Computed values

[DD-RSH-CAM] tetragonal SiO₂ [I4̄2d, No. 122]: theoretical band-gap energy = 11.26 eV [measured: SiO2 (quartz, P3121): band gap 9.0 eV (approximate)]
[DFT-HSE06] NaNbS2 [P63/mmc]: theoretical band-gap energy = 1.12 eV
[DFT-HSE06] rhombohedral Rb₂GeTe₃O₁₂ [R3̄m, No. 166]: theoretical band-gap energy = 2.58 eV
[DFT-HSE06] tetragonal Ag₂GaAlTe₄ [I4̄, No. 82]: theoretical band-gap energy = 1.59 eV
[r2SCANh] tetragonal TlCu₂₃Ta₈Se₃₂ [P4̄2m, No. 111]: theoretical band-gap energy = 1.25 eV
[DFT-HSE06] rhombohedral Pr₃HoO₆ [R3̄, No. 148] (remark: 4f levels left out): theoretical band-gap energy = 5.42 eV
[DFT-HSE06] BiIn2S4 [Imma]: theoretical band-gap energy = 0.00 eV
[r2SCAN+rVV10] monoclinic CsAg₂AuTe₂ [C2/m, No. 12]: theoretical band-gap energy = 0.63 eV
[DFT-r2SCAN] orthorhombic Sm₂RhGe₃ [Fmmm, No. 69] (remark: 4f levels left out): theoretical band-gap energy = 0.00 eV
[DFT-HSE06] cubic Cd₂Sb₂O₇ [Fd3̄m, No. 227]: theoretical band-gap energy = 2.25 eV
[DD-RSH-CAM with spin-orbit coupling] Mg2HgSe3 [Cc]: theoretical band-gap energy = 2.71 eV
[r2SCANh] Cu18Sc17AlO36 [P-3m1]: theoretical band-gap energy = 3.33 eV